DFT results

Within r2SCAN, Sn substituting for Mg in Mg2PdNi (space group P4/mmm) (1 in 16) is found to have an electronic density of states near the Fermi level (within about 0.4 eV) of 0.385 states/eV per atom.

A neutral boron-on-gallium antisite defect (B_Ga) in hexagonal Mo2GaB (molybdenum gallium boride) (space group P63/mmc) (32-atom supercell) was studied in r2SCAN, where its electronic density of states near the Fermi level (within about 0.4 eV) equals 0.448 states/eV per atom.